Calculated properties

Task: estimate the r2SCAN meta-GGA result for delafossite AgAlO2 (space group R-3m, No. 166) (+0.8% biaxial strain in the (10-10) plane).
Answer: ε(0) 10.1

Q: What does GGA-PBEsol give for AgAlGeSe3S (space group P1)?
A: The ε(0) is 10.8.